DFT results

[HSE06] iron(II) aluminate (space group Imma): theoretical minimum direct band gap = 3.15 eV
[HSE06] Sr2BiV3O11 (space group P-1): theoretical minimum direct band gap = 4.08 eV, theoretical energy gap including spin-orbit interaction = 3.91 eV, theoretical smallest direct gap including spin–orbit coupling (SOC) = 3.91 eV
[HSE06] TlRbGeOSeS (space group C2/m): theoretical minimum direct band gap = 2.87 eV, theoretical energy gap including spin-orbit interaction = 2.70 eV, theoretical smallest direct gap including spin–orbit coupling (SOC) = 2.72 eV
[HSE06] CeHTe (space group P63/mmc): theoretical minimum direct band gap = 2.58 eV